Within r2SCAN, the (11-20) surface of AlBNP [P3m1] (7.9 Å film) is found to have a calculated energy band gap of 2.09 eV.
Within WC, a (1 0 1)-oriented ScV2Ga4 surface [I4/mmm] (16.0 Å film) is found to have a calculated energy band gap of 0.00 eV.
Within LDA, Nb3V3IrAu [R3] is found to have a calculated energy band gap of 0.00 eV.
Within MS-B86bl, B1 InAs is found to have a calculated energy band gap of 0.00 eV. When InAs (zincblende, F-43m) is measured, the band gap is 0.35 eV (298 K, direct).
VCr3 [Cmcm] was studied in HSE06, where its calculated energy band gap equals 0.00 eV.
Within r2SCAN, a (1 0 0)-oriented HfZr2Ga2 surface [P4/mbm] (3.6 Å film) is found to have a calculated energy band gap of 0.00 eV.
Within HSE06, a film, in (110) orientation, of CaSc4Pd5 (about 9 Å thick (on the ordered crystal's own axes), with La for the outermost Ca) is found to have a calculated energy band gap of 0.00 eV.
Within PBEsol, Nb2MoSi [P42/mmc] is found to have a calculated energy band gap of 0.00 eV.
a (1 0 0)-oriented LaRhNiSnSb surface [P4/nmm] (8.8 Å film) was studied in SG4, where its calculated energy band gap equals 0.00 eV.
Within HSE06, CaPt4Ge2 [P42/mnm] is found to have a calculated energy band gap of 0.00 eV.
The (010) surface of Y3Cu4Zn2 [C2/m] (6.4 Å film) was studied in r2SCAN, where its calculated energy band gap equals 0.00 eV.
The (10-10) surface of Zr3Rh2PdAl3 [P-62m] (12.3 Å film) was studied in HSE06, where its calculated energy band gap equals 0.00 eV.
Within r2SCAN, a (1 0 0)-oriented ordered In0.5Ga0.5S surface [P21/m] (12.7 Å film) is found to have a calculated energy band gap of 1.27 eV.
HgIn2PbI4 [C2/m] was studied in LDA, where its calculated energy band gap equals 1.28 eV.
Within MVS, a (1 0 0)-oriented YCu2Zn surface [Pnma] (6.8 Å film) is found to have a calculated energy band gap of 0.00 eV.
Within HSE06, Ti6CuAlGa [P-6] is found to have a calculated energy band gap of 0.00 eV.
a (1 0 0)-oriented ordered Mg0.5Zn0.5O surface [P-4m2] (14.6 Å film) was studied in HSE06, where its calculated energy band gap equals 3.48 eV. Measurements on Mg0.5Zn0.5O (alloy) find a band gap of 4.5 eV (film, metastable solid solution).
The (010) surface of Ga5PAs3Sb [Cm] (4.0 Å film) was studied in HISS+SOC, where its calculated energy band gap equals 2.37 eV.
SbSe2 [C2/m] was studied in revTPSS, where its calculated energy band gap equals 0.80 eV.
Sr2Cu3S5 [Immm] was studied in v2-sregTM, where its calculated energy band gap equals 0.00 eV.
Within HSE06, a film, in (100) orientation, of MoCo2Pt (about 7 Å thick, with Ir for the outermost Co) is found to have a calculated energy band gap of 0.00 eV.
La2Pd2Sn [P4/mbm] was studied in PBEsol, where its calculated energy band gap equals 0.00 eV.
WCl3Br [Immm] was studied in r2SCAN, where its calculated energy band gap equals 0.37 eV.
Within HSE06, the (11-20) surface of NaGeP [P63mc] (7.2 Å film) is found to have a calculated energy band gap of 1.09 eV.
Within HSE06+D3, a sheet of Hf3S2Se2Te2 [C2] (2 layers) is found to have a calculated energy band gap of 0.93 eV.
Within r2SCAN+D3(BJ)-ATM, ZnInAl10 [C2/m] is found to have a calculated energy band gap of 0.00 eV.
Within HSEsol, the (100) surface of HfNb5C4 [C2/m] (6.6 Å film) is found to have a calculated energy band gap of 0.00 eV.
Within HSE06, a (1 1 0)-oriented Cu2SiO3 surface [Cmc21] (4.7 Å film) is found to have a calculated energy band gap of 2.88 eV.
Rb2CdZn2S4 [C2/m] was studied in HSE06, where its calculated energy band gap equals 2.85 eV.
a (1 0 0)-oriented Sc2Au2Zn3 surface [C2/m] (13.2 Å film) was studied in HSE06, where its calculated energy band gap equals 0.00 eV.
The (010) surface of BaSr4O5 [C2/m] (7.3 Å film) was studied in r2SCAN+D4, where its calculated energy band gap equals 2.19 eV.
Sr6ZrO8 [Fm-3m] was studied in B3PW91, where its calculated energy band gap equals 5.62 eV.